Task: estimate the SevenNet-l3i5+D3(BJ) (machine-learned potential) result for a neutral Cd vacancy (site 1 of 2) in CdZn2S3 [R3] (24-atom cell, from the pure elements).
Answer: defect formation energy 3.57 eV

Task: estimate the r²SCAN result for the (010) face of Al4As3Sb [Cm, no. 8] (6.2 Å film).
Answer: nearest-neighbor distance averaged over all atoms 2.466 angstrom, extent of the slab's atomic coordinates along the surface normal 4.870 angstrom and shortest interatomic distance d_min 2.411 angstrom

Q: What does MACE-MPA-0 (machine-learned potential) give for the (11-20) face of Pb5S3Te2 [R-3m, no. 166] (4.3 Å film)?
A: The surface energy per unit area is 0.14 J/m^2.

Q: What does GGA-PBE give for the (001) face of rutile IrO2 (7.9 Å film)?
A: The DOS within ~0.2 eV of E_F is 0.856 states/eV per atom.